Simulation summary

According to an index that was given by hand, CuIn3Mg4 (P4/mmm) (gap: HSE06, wavelength: 365, period: 100, width: 30, height: 150) (remark: with an index that was given by hand) has an extinction ratio of the wire-grid polariser at a wavelength of 365 nm of 21.6 dB, a wire-grid transmission for the passed polarisation at 365 nm of 79 %, a thin-film refractive index (n) at λ = 365 nm of 0.55 and a k_film(365 nm) of 3.21.